NbZrSr$_{2}$O$_{6}$ [P4/m]
functional: DFT (PBEsol)
lattice parameter along the a axis: 5.678 angstrom
c lattice constant: 4.111 angstrom
theoretical density: 5.706 g/cm^3
mean NN distance: 2.143 angstrom
mean bond length at the Sr site for 8-fold coordination: 2.725 angstrom

ScLaTe$_{3}$ [P3m1]
functional: hybrid DFT (HSE06)
computed smallest direct gap: 1.814 eV

ordered PbS$_{0.25}$Se$_{0.75}$ [R$\bar{3}$m], As on the Se site (As$_{\mathrm{Se}}$) (site 1 of 2), site fraction 1/12
functional: DFT (PBEsol)
lattice parameter along the a axis: 4.258 angstrom
c lattice constant: 41.95 angstrom
average nearest-neighbor distance at the 6-coordinate dopant site: 2.961 angstrom
relative variation of the volume per atom: -0.969 %

AgCu [P4/nmm], (110) surface, 7.9 Å film
functional: DFT (PBEsol)
remark: doubtful: the k-mesh, or the interpolation on it, may be too coarse
electronic density of states near the Fermi level (within about 0.2 eV): 0.358 states/eV per atom

tetragonal silver gallium sulfide(110) surface, thickness t = 8.2 Å
functional: DFT (PBEsol)
ionization potential: 5.99 eV

Se$_{2}$S [C2]
functional: PBE+D3(BJ)
CBM effective mass: 0.21 mₑ

Zr$_{3}$Si$_{3}$N$_{8}$ [Pm]
functional: DFT (PBEsol)
mean bond length at the Zr site for 4-fold coordination: 2.041 angstrom

In5P3As2 [Imm2]
functional: DFT (PBE)
average volume per atom: 27.5 Å^3/atom